Calculated properties

compound, case, functional, remark, E(q) − [E(q+1) + E(q−1)]/2 (positive means charge state q is never stable) [eV]
amorphous InGaZnO4 quenched at 3 K/ps, "O vacancy (charge +1; the missing O was bonded to 1 Ga and 2 Zn; nearest metals Ga at 1.5 Å, Zn at 2.0 Å, Zn at 2.0 Å, Ga at 2.9 Å and Ga at 3.0 Å)", HSE06 hybrid DFT, not checked against measurements; a learned potential made the glass, 0.56
Ga2O3 (amorphous), "O vacancy holding two H (charge +1; as one H on metal and a hydroxyl; the missing O was bonded to 3 Ga; nearest metals Ga at 1.9 Å, Ga at 1.9 Å, Ga at 2.5 Å, Ga at 3.3 Å and Ga at 3.5 Å)", HSE06 hybrid DFT, not checked against measurements; a learned potential made the glass, 0.72
amorphous In-Ga-Zn oxide (In:Ga:Zn = 1:3:6), "O vacancy (charge +1; the missing O was bonded to 1 Ga and 2 Zn; nearest metals Zn at 1.6 Å, Ga at 1.8 Å, Zn at 2.4 Å, Zn at 2.6 Å and Ga at 2.8 Å)", HSE06 hybrid DFT, not checked against measurements; a learned potential made the glass, 1.56